Simulation summary

freestanding HfO2 membrane with (001) faces and 6 cation layers, derived from the polar oIII polymorph (Pca2_1), polar axis c, bare, faces named by its polarization as cut by one-shot HSE06 on r2SCAN+rVV10 orbitals and geometries (remark: not checked against measurements; the film left that phase as it relaxed, and what it became depends on the search) -> surface excess energy per unit area relative to the parent crystal, averaged over both sides 1.383 J/m2, energy above the bulk monoclinic (P21/c) polymorph 448.7 meV per cation
a free-standing (001) film of 6 cation layers cut from tetragonal (P42/nmc) Hf0.5Zr0.5O2, indexed on a 3.6 × 3.6 × 5.2 Å cell, Hf and Zr in alternate planes, with 1 × (O replaced by 2 F) on each face per 26 Å² cell by PBEsol on r2SCAN+rVV10 geometries (remark: not checked against measurements; the film left that phase as it relaxed, and what it became depends on the search) -> slab excess energy over the bulk crystal and isolated HF and H2O at 0 K, divided by the combined area of both faces -0.301 J/m2, ΔE vs. bulk m-phase (P21/c) and free HF and H2O at 0 K 26.3 meV per cation, surface reaction energy for HF on the bare film, per O swapped for 2 F with H2O eliminated (negative if downhill) -2.714 eV, vacuum-level difference ΔE_vac between the two sides (absolute value) 0.00 eV
freestanding ZrO2 membrane with (111) faces and 2 cation layers, derived from the polar oIII polymorph (Pca2_1), polar axis c, bare by PBEsol on r2SCAN+rVV10 geometries (remark: not checked against measurements; includes the effect of the field from its faces' net charge) -> surface excess energy per unit area relative to the parent crystal, averaged over both sides 1.171 J/m2, energy above the bulk monoclinic (P21/c) polymorph 888.2 meV per cation